First-principles data

the gas-phase dissociative electron attachment e⁻ + CrCp(CO)2(NO) → CrCp(CO)(NO)⁻ + CO
functional: r2SCAN-D4//ωB97X-D3(BJ)
remark: not checked against measurements; the double hybrid and the other functionals disagree
reaction threshold energy from thermochemistry at 0 K: 0.63 eV

dissociation of adsorbed CH2CH into CH2C* and H* on Al-terminated Ni2Al3(10-11)
functional: r2SCAN+rVV10//rev-vdW-DF2
remark: the same calculation in rev-vdW-DF2 missed its lab check
intrinsic activation energy of the surface step, from the adsorbed reactant: 0.79 eV

CdTe (cadmium telluride) (F-43m), Al on Cd's site at the Cd core of the Frank partial of interstitial type, Burgers vector 1/3⟨111⟩, line along ⟨110⟩, fault plane (111), lowest core structure found, one defect per 18.5 Å of line
functional: r²SCAN
remark: this method missed its lab check in Si; includes the potential of a charged line, which depends on the cell
defect–dislocation interaction energy at defect charge q = +1, with attraction counted as positive: 0.54 eV

amorphous Ga-Zn oxide (Ga:Zn = 2:1), O atom (neighbours Ga at 1.87 Å (which has 4 O), Ga at 1.90 Å (5 O), Ga at 1.91 Å (3 O); 4.31 Å from the defect) at an O vacancy holding one H (charge 0; as H on metal; the missing O was bonded to 2 Ga and 2 Zn; nearest metals Zn at 1.9 Å, Ga at 2.0 Å, Zn at 2.4 Å, Ga at 2.4 Å and Zn at 3.4 Å)
functional: HSE06 on r2SCAN geometries
remark: a learned potential made the glass; it may ionize in a larger cell; this form is never the stable one in HSE06
s-channel spin population in the atom's projector augmented-wave sphere: 0.014 electrons
np↑ − np↓ within the atomic PAW sphere: 0.069 electrons